Calculations on Nd₄GeO₈ (space group Pnma) with DFT-r2SCAN yield an electron mass (along c) of 0.45 m_e, an electron mass (along b) of 0.56 m_e and an electron mass (along a) of 0.58 m_e.